Simulation summary

Crystal; Case; Method; Remark; Smallest pseudocubic lattice constant [angstrom]; Middle pseudocubic lattice parameter [angstrom]; Maximum pseudocubic lattice parameter [angstrom]
polar o-Hf0.5Zr0.5O2 with 12.5% of the cations replaced by Ga and 3.12% of the O sites left vacant as compensation; Hf14Zr14Ga4O62 SQS supercell, one configuration, matched to the polar phase's (001) plane at 0% biaxial strain, own lowest-energy orientation; r2SCAN; not checked against measurements; 5.027; 5.075; 5.272
polar orthorhombic HfO2 with Ti substituting for 12.5% of the cations; Hf28Ti4O64 SQS supercell, one configuration, matched to the polar phase's (001) plane at -2% biaxial strain, own lowest-energy orientation; r2SCAN; not checked against measurements; 4.890; 5.134; 5.259
o-Hf0.5Zr0.5O2 (Pbcn); Hf16Zr16O64 SQS supercell, one configuration, matched to the polar phase's (101) plane at +3% biaxial strain, own lowest-energy orientation; r2SCAN; not checked against measurements; 4.960; 5.202; 5.709
antipolar o-HfO2 (Pbca) with 3.12% of cation sites occupied by La and 3.12% by V; 0 GPa, Hf30LaVO64 quasirandom supercell, single configuration; r2SCAN; not checked against measurements; 5.018; 5.077; 5.236
La,Ta-codoped polar orthorhombic ZrO2 (Pca2₁) with 6.25% La and 6.25% Ta on the cation sites; Zr28La2Ta2O64 SQS supercell, one configuration, matched to the polar phase's (001) plane at 0% biaxial strain, own lowest-energy orientation; r2SCAN; not checked against measurements; 5.108; 5.131; 5.309
antipolar orthorhombic (Pbca) Hf0.5Zr0.5O2 doped with 12.5 cat.% La, charge-compensated by oxygen vacancies on 3.12% of the O sites; Hf14Zr14La4O62 SQS supercell, one configuration, matched to the polar phase's (001) plane at 0% biaxial strain, own lowest-energy orientation; LDA; not checked against measurements; 5.067; 5.099; 5.228
Sn:HfO2 in the antipolar Pbca phase, 6.25 cation% Sn; Hf30Sn2O64 SQS supercell, one configuration, matched to the polar phase's (001) plane at +2% biaxial strain, own lowest-energy orientation; r2SCAN+rVV10; not checked against measurements; 4.915; 5.116; 5.340
antipolar orthorhombic (Pbca) Hf0.75Zr0.25O2 with Sr on 3.12% of the cation sites and compensating vacancies on 1.56% of the O sites; stress-free, one quasi-random Hf23Zr8SrO63 cell; LDA; not checked against measurements; 4.963; 5.035; 5.198
polar orthorhombic (Pca21) ZrO2 with La on 6.25% of the cation sites and compensating vacancies on 1.56% of the O sites; clamped to the polar phase's (001) plane at -1% biaxial strain, in its own lowest orientation, one quasi-random Zr30La2O63 cell; LDA; not checked against measurements; 4.991; 5.114; 5.187
Hf0.75Zr0.25O2 with the monoclinic P21/c structure, Ca acceptors on 6.25% of the cation sublattice, O-site vacancies (3.12%) providing charge compensation; 0 GPa, Hf23Zr7Ca2O62 quasirandom supercell, single configuration; PBEsol; not checked against measurements; 5.121; 5.199; 5.291
P42/nmc-phase Hf0.5Zr0.5O2 whose cation sites are 6.25% La and whose anion sites are 3.12% Cl; 0 GPa, Hf15Zr15La2O62Cl2 quasirandom supercell, single configuration; HSE06; "not checked against measurements; the tetragonal cell is distorted, and is tetragonal only on average"; 5.151; 5.194; 5.255
polar o-HfO2 with 6.25% of the cations replaced by La and 1.56% of the O sites left vacant as compensation; Hf30La2O63 SQS supercell, one configuration, matched to the polar phase's (111) plane at +3% biaxial strain, own lowest-energy orientation; LDA; not checked against measurements; 5.070; 5.088; 5.272
antipolar o-ZrO2 (Pbca) with 3.12% of cation sites occupied by Ca and 6.25% by Nb; 0 GPa, Zr29Nb2CaO64 quasirandom supercell, single configuration; LDA; not checked against measurements; 4.982; 5.030; 5.208
polar orthorhombic ZrO2 with Ce substituting for 6.25% of the cations; Zr30Ce2O64 SQS supercell, one configuration, matched to the polar phase's (111) plane at +1% biaxial strain, own lowest-energy orientation; r2SCAN; not checked against measurements; 5.122; 5.143; 5.327
P42/nmc-phase ZrO2 whose cation sites are 3.12% Sc and whose anion sites are 1.56% H; 0 GPa, Zr31ScO63H quasirandom supercell, single configuration; r2SCAN; not checked against measurements; 5.090; 5.090; 5.219
antipolar orthorhombic (Pbca) ZrO2 with Ca on 3.12% of the cation sites, compensating vacancies on 1.56% of the O sites and uncompensated vacancies on 3.12% of the O sites; stress-free, one quasi-random Zr31CaO61 cell; r2SCAN; not checked against measurements; 5.049; 5.100; 5.269
P42/nmc-phase Hf0.5Zr0.5O2 whose cation sites are 3.12% La and whose anion sites are 1.56% H; 0 GPa, Zr16Hf15LaO63H quasirandom supercell, single configuration; HSE06; not checked against measurements; 5.087; 5.093; 5.212
ZrO2:Ca,Ta (6.25 and 12.5 cat%, respectively) in the monoclinic P21/c phase; 0 GPa, Zr26Ta4Ca2O64 quasirandom supercell, single configuration; HSE06; not checked against measurements; 5.148; 5.195; 5.315
antipolar orthorhombic (Pbca) HfO2 doped with 6.25 cat.% Tm, charge-compensated by oxygen vacancies on 1.56% of the O sites; 0 GPa, Hf30Tm2O63 quasirandom supercell, single configuration; LDA; not checked against measurements; 4.976; 5.017; 5.187
tetragonal (P42/nmc) phase of HfO2 doped with Tb on 6.25% of cation sites, with 1.56% of the O sites vacant for charge compensation; 0 GPa, Hf30Tb2O63 quasirandom supercell, single configuration; PBEsol; not checked against measurements; 5.065; 5.076; 5.146
tetragonal (P42/nmc) phase of HfO2 doped with La on 12.5% of cation sites, with 3.12% of the O sites vacant for charge compensation; Hf28La4O62 SQS supercell, one configuration, matched to the polar phase's (001) plane at +2% biaxial strain, own lowest-energy orientation; LDA; "not checked against measurements; the tetragonal cell is distorted, and is tetragonal only on average"; 5.017; 5.150; 5.315
HfO2 in the orthorhombic Pbcn structure with 6.25% Mg and 12.5% Nb substitution on the cation sublattice; 0 GPa, Hf26Nb4Mg2O64 quasirandom supercell, single configuration; PBEsol; not checked against measurements; 4.891; 5.164; 5.670
polar o-HfO2 with 6.25% of the cations replaced by In and 1.56% of the O sites left vacant as compensation; Hf30In2O63 SQS supercell, one configuration, matched to the polar phase's (111) plane at +2% biaxial strain, own lowest-energy orientation; PBEsol; not checked against measurements; 5.069; 5.086; 5.284
polar orthorhombic (Pca21) ZrO2 with Mg on 6.25% of the cation sites and compensating vacancies on 3.12% of the O sites; clamped to the polar phase's (111) plane at +2% biaxial strain, in its own lowest orientation, one quasi-random Zr30Mg2O62 cell; PBEsol; "not checked against measurements; the best-oriented polar phase is strongly distorted"; 5.084; 5.115; 5.244